Formula & Space group & Theory & Calculated bandgap [eV] \\
\hline
HfTeS & C2/m & HSE06 & 0.0 \\
C$_{9}$H$_{7}$FO$_{2}$S & P$\bar{1}$ & HSE06 & 5.1 \\